Computed values

crystal & symmetry & functional & formation energy [eV/atom] \\
\hline
Ca₂GaTaO₆ & C2/m & r²SCAN & -3.0 \\
C₁₈H₁₁O₇PRe₂ & P1̄ & r2SCAN+rVV10 & -0.3 \\
KNpSnCl₆ & P3̄1c & r2SCAN+U & -1.9 \\
RhSbO₄ & Pnc2 & r²SCAN & -1.3 \\
MnAu₃ & P6₃/mmc & r²SCAN & -0.2 \\
MnAu₂(CN)₈·8H₂O & P1̄ & r2SCAN+rVV10 & -0.4 \\
YPt₅Si & P4/mmm & r²SCAN & -1.0 \\
YAg₃Cl₇ & Cm & r2SCAN+rVV10 & -1.3 \\
MgCdPu₂O₈ & Cmmm & r²SCAN & -2.5 \\
ScPt6Sn & P4/mmm & r²SCAN & -0.8 \\
Fr₆I₂Br₃ & C2/m & r2SCAN+rVV10 & -1.6 \\
NiPd₆Zn₅ & Cmmm & r²SCAN & -0.5 \\